Calculated properties

Formula; Symmetry; System; Theory; Remark; Result
intermetallic MnRuAl; P4/nmm, tetragonal; -; PBEsol+DMFT; -; "largest long-lived d-shell local moment in the paramagnetic state 0.484 μ_B; largest unscreened (instantaneous) d-shell local moment 2.039 μ_B; m*/m_band 1.402"
TaRu5Al4; P4/mmm; -; PBEsol+DMFT; -; "largest long-lived d-shell local moment in the paramagnetic state 0.154 μ_B; largest unscreened (instantaneous) d-shell local moment 1.454 μ_B; m*/m_band 1.189"
Mn3RhAs (manganese rhodium arsenide); P-4m2, tetragonal; -; PBEsol+DMFT; -; "largest long-lived d-shell local moment in the paramagnetic state 3.267 μ_B; largest unscreened (instantaneous) d-shell local moment 3.511 μ_B"
rock-salt CV; -; -; PBEsol+DMFT; -; "largest long-lived d-shell local moment in the paramagnetic state 0.108 μ_B; largest unscreened (instantaneous) d-shell local moment 1.719 μ_B; m*/m_band 1.172"
intermetallic MnTiNbAu; P4mm, tetragonal; -; PBEsol+DMFT; -; "largest long-lived d-shell local moment in the paramagnetic state 2.891 μ_B; largest unscreened (instantaneous) d-shell local moment 3.238 μ_B"
Na2LiRhH6 (sodium lithium rhodium hydride); P-3m1, trigonal; (0001) biaxial strain, ε = +0.8%; PBEsol+DMFT; -; "largest long-lived d-shell local moment in the paramagnetic state 0.000 μ_B; largest unscreened (instantaneous) d-shell local moment 1.039 μ_B"
intermetallic FePtNi; I4mm, tetragonal; (110) biaxial strain, ε = +2.4%; PBEsol+DMFT; -; "largest long-lived d-shell local moment in the paramagnetic state 2.622 μ_B; largest unscreened (instantaneous) d-shell local moment 2.834 μ_B"
cubic perovskite PbMoO3; Pm-3m; -; PBEsol+DMFT; -; "largest long-lived d-shell local moment in the paramagnetic state 0.551 μ_B; largest unscreened (instantaneous) d-shell local moment 1.779 μ_B; m*/m_band 1.548"
BeLiVO4 (beryllium lithium vanadium oxide); I-4, tetragonal; -; PBEsol+DMFT; -; "largest long-lived d-shell local moment in the paramagnetic state 0.000 μ_B; largest unscreened (instantaneous) d-shell local moment 1.463 μ_B"
CrNi3; Pm-3m; on the lattice of CrIr3; PBEsol+DMFT; -; "largest long-lived d-shell local moment in the paramagnetic state 4.236 μ_B; largest unscreened (instantaneous) d-shell local moment 4.342 μ_B"
Ti2MoAu; Fm-3m; -; PBEsol+DMFT; -; "largest long-lived d-shell local moment in the paramagnetic state 0.138 μ_B; largest unscreened (instantaneous) d-shell local moment 1.696 μ_B; m*/m_band 1.139"
L12 Ni3Pt; -; (110) biaxial strain, ε = -1%; PBEsol+DMFT; -; "largest long-lived d-shell local moment in the paramagnetic state 0.318 μ_B; largest unscreened (instantaneous) d-shell local moment 1.055 μ_B; m*/m_band 1.972"
Sr2CuZnO4 (strontium copper zinc oxide); P4/mmm, tetragonal; (001) biaxial strain, ε = +2%; PBEsol+DMFT; -; "largest long-lived d-shell local moment in the paramagnetic state 0.721 μ_B; largest unscreened (instantaneous) d-shell local moment 0.909 μ_B"
MnNb; Pm-3m; -; PBEsol+DMFT; -; "largest long-lived d-shell local moment in the paramagnetic state 0.113 μ_B; largest unscreened (instantaneous) d-shell local moment 1.848 μ_B; m*/m_band 1.250"
MnBi2O6; P-31m; -; PBEsol+DMFT; not the ground state; "largest long-lived d-shell local moment in the paramagnetic state 3.098 μ_B; largest unscreened (instantaneous) d-shell local moment 3.324 μ_B"
AuCrS2 (gold chromium sulfide); R-3m, rhombohedral; +2% (10-10) biaxial strain, out-of-plane dimension fixed; PBEsol+DMFT; -; "largest long-lived d-shell local moment in the paramagnetic state 3.154 μ_B; largest unscreened (instantaneous) d-shell local moment 3.357 μ_B"